First-principles data

Q: What does HSE06 give for the point defect S(O) in β-gallia (charge +1, spin 1/2, on the O site with 3 Ga at a mean 1.91 Å, about C1 symmetry, nucleus: O with 4 Ga at 1.89 to 2.12 Å, 2.92 Å from the atom with the most spin) (remark: this charge is never the stable one)?
A: The p-projected spin magnetization within the atom's PAW sphere is 0.022 electrons.

Task: estimate the r2SCAN result for a Zn atom (bonded to 4 O; 3.63 Å from the defect) at an O vacancy (charge +2; the missing O was bonded to 1 In, 1 Ga and 1 Zn; nearest metals Ga at 1.9 Å, Zn at 2.0 Å, In at 2.6 Å, Ga at 3.3 Å and Ga at 3.3 Å) in amorphous In-Ga-Zn oxide (In:Ga:Zn = 2:1:2) (remark: such values missed their lab check; a learned potential made the glass; includes a lasting rearrangement of the glass).
Answer: C_Q(⁶⁷Zn) 24.8 MHz and EFG asymmetry parameter η 0.78

Task: estimate the PBEsol on HSE06 geometries result for As(Si)–Cl(C) in 4H-silicon carbide (4H polytype, charge -1, spin 1/2, on the hexagonal site of C and the hexagonal site of Si, about C1 symmetry, nucleus: As with 3 C at 1.91 Å and 3 Si at 2.52 to 2.53 Å, part of the defect, 4.18 Å from the atom with the most spin) (remark: the isotropic part lacks core polarization; in a test radical the isotropic part was over 25% off the all-electron value).
Answer: isotropic hyperfine coupling to arsenic-75 -1.36 MHz and ⁷⁵As anisotropic hyperfine constant b (A∥ = a + 2b) -0.01 MHz

Q: What does r²SCAN+rVV10 give for 2-atom Re cluster on the Ir(111) surface (most stable cluster geometry obtained, surface reaction not included) (remark: this method missed its lab check)?
A: The island binding energy per atom with respect to well-separated adatoms (> 0 if bound) is 0.34 eV, the E_(N−1) + E_1 − E_N (adsorbed clusters and isolated adatom) is 0.69 eV, the formation energy per atom relative to the bulk metal is 2.07 eV and the cohesive energy per atom of the adsorbed cluster, including its bonding to the surface, vs. free atoms (positive = bound) is 5.89 eV.

Q: What does r²SCAN+rVV10 give for C2H4 adsorbed on W(110), with half a layer of O in threefold hollows (2×1) (coverage 0.88 per nm², intact)?
A: The E_def(surface) is 0.25 eV, the adsorbate preparation energy is 1.98 eV, the interaction energy of the strained adsorbate and surface in the distortion/interaction analysis is -3.71 eV, the nonlocal dispersion contribution to the adsorption energy is -0.35 eV, the ΔZPVE upon adsorption is 0.04 eV and the maximum harmonic frequency of the adsorbate is 3112 cm^-1.

Q: What does DD-r²SCAN give for B(Al)–Sc(Al) in wurtzite aluminum nitride (most stable geometry for each charge state) (remark: not checked against measurements)?
A: The P_min (q = +1, E_F at VBM), lowest principal value of the elastic dipole tensor P_ij (P > 0 for expansion) is -3.1 eV, the median eigenvalue of P_ij for q = +1 and E_F = E_v (positive = lattice expansion) is 4.3 eV and the P_1 in the +1 charge state for E_F = E_v (elastic dipole principal values ordered P_1 ≥ P_2 ≥ P_3, positive for dilatation of the crystal) is 10.0 eV.

Task: estimate the r²SCAN+rVV10//rev-vdW-DF2 result for H2* → 2 H* on Al/Rh-terminated RhAl(110) with 8.9 CH3 per nm² preadsorbed (simulation cell of 1.01 nm² in the surface plane) (remark: not checked against measurements).
Answer: Δ_rE for separately adsorbed species -0.47 eV

Task: estimate the HSE06 on r²SCAN geometries result for the recoil ejection of OH from the surface of α-cristobalite SiO2(101), 2.4 nm⁻² OSiMe3 + 2.4 nm⁻² OH (entire OH fragment knocked perpendicularly away from the surface, initially held by 1 O–Si bond with its O atom 4.38 Å lower than the highest atom, lateral cell area 1.63 nm², 0 K) (remark: not checked against measurements).
Answer: single-point removal energy of neutral OH with no geometry optimization 5.94 eV

Task: estimate the r2SCAN result for a Zn atom (neighbours O at 1.95, 2.01, 2.18 and 2.44 Å; H at 1.63 Å; nearest metal Zn at 2.65 Å; 1.63 Å from the defect) at interstitial H (charge -1; as H on metal; nearest metals Zn at 1.6 Å, Zn at 1.7 Å, In at 2.8 Å, Zn at 2.8 Å and Zn at 3.3 Å) in amorphous InZnO_x (In/Zn = 1/2) (remark: not checked against measurements; a learned potential made the glass; usually not the lowest form at this charge; without the cell's charged background, about 0.2 eV higher per unit of positive charge; with the core hole its sign may differ).
Answer: Zn 1s binding energy shift without final-state effects, relative to the Zn average in the defect-free film 0.74 eV and change in the atom's initial-state Zn 1s binding energy on introducing the defect 0.20 eV

Q: What does r2SCAN give for anatase TiO2 (I41/amd) with F on 0.781% of the O sites (4.6×10²⁰ cm⁻³) (periodic array of neutral dopants, at the undoped r2SCAN lattice, no spin-orbit coupling) (remark: not checked against measurements)?
A: The Fermi level position above the CBM is 0.208 eV.

Q: What does r2SCAN give for an O atom (bonded to 1 In, 1 Ga and 1 Zn; 3.41 Å from the defect) at interstitial H (charge +1; as a hydroxyl; nearest metals Ga at 2.5 Å, Ga at 2.5 Å, Ga at 3.3 Å, Zn at 3.4 Å and Ga at 3.5 Å) in amorphous In-Ga-Zn-O (In:Ga:Zn = 1:3:2) (remark: such values missed their lab check; a learned potential made the glass)?
A: The ¹⁷O QCC (C_Q) is 5.14 MHz and the EFG asymmetry parameter η is 0.49.

Task: estimate the RPBE on r²SCAN geometries result for vacancy-assisted Mo migration in titanium trialuminide in I4/mmm (Mo_Al + V_Al start, lowest-energy pair with Mo on the Ti site, rich limits from the elemental phases or spontaneous vacancy formation, competing phases ignored) (remark: the same calculation in r2SCAN missed its lab check; a lower, disordered structure isn't counted; an upper bound; diffusion in real samples may be far faster).
Answer: Ti-rich activation energy for diffusion via equilibrium vacancies 2.64 eV and Al-rich activation energy for diffusion via equilibrium vacancies 3.16 eV